Computed values

Q: What does r²SCAN+rVV10 give for Mo(CO)6 adsorbed on a full inhibitor layer of N,N-dimethylaniline (bound by PhNMe2 → C8H10N* + ½ H2; 2.2 per nm²), less one molecule per cell, on pristine TiN(100) (1.78 nm² cell) (remark: its electronic state is in doubt)?
A: The closest approach of the molecule's O to any surface Ti atom is 2.11 Å, the closest approach of the molecule's C to any surface Ti atom is 2.14 Å, the Mo height of the precursor above the pristine layer's top heavy atom is -1.2 Å and the total Bader charge of the adsorbed molecule is -1.29 e.

Q: What does r²SCAN+rVV10 give for tris(acetylacetonato)ruthenium adsorbed on clean C54-TiSi2(001) surface (1.57 nm² cell) (remark: crowded by its periodic images; the adsorbed molecule has a nearly broken bond; the slab has a lower form)?
A: The closest approach of the molecule's O to any surface Ti atom is 1.91 Å, the closest approach of the molecule's Ru to any surface Si atom is 2.34 Å, the closest approach of the molecule's O to any surface Si atom is 1.76 Å, the maximum Ru-O bond elongation upon adsorption is 116 % and the total Bader charge of the adsorbed molecule is -3.24 e.